Simulation summary

F/a-HfO₂ at 6.7 F atoms nm⁻², surface Hf atom (bonded to 5 O and F; 3.2 Å below the surface's top heavy atom; one of 2 alike); HSE06 ΔSCF on r²SCAN+rVV10 geometries (remark: its lab check passed, but had no case like this; one small patch, and a learned potential made the glass; the surface is metastable, as it has a lower form; its calibration, in a metal, may not carry over; less sure for a transition metal in a compound); core-level Hf 4f7/2 binding energy (from the vacuum level, calibrated to one measured line): 22.56 eV